Computed values

Formula	Case	Theory	Remark	Core-level Al 2p3/2 binding energy (from the vacuum level of the adsorbate-free surface, calibrated to one measured line) [eV]
a-Al$_2$O$_3$ functionalized with OH at 7.2 groups/nm²	surface Al atom (bonded to 4 O, and to Si of the adsorbate; 1.4 Å below the adsorbate-free surface's top heavy atom) beside reacted SiH2 (turned into H3OSi (with OH from the slab, on Al)), coverage 0.90 per nm²	r²SCAN ΔSCF on r²SCAN+rVV10 geometries	its lab check passed, but had no case like this; one small patch, and a learned potential made the glass; the surface is metastable, as it has a lower form; its calibration, in a metal, may not carry over; other products may be lower	79.22